Computed values

We ran HSE06 on K3(SH)S [No. 14] and found that its calculated min. direct gap is 2.84 eV.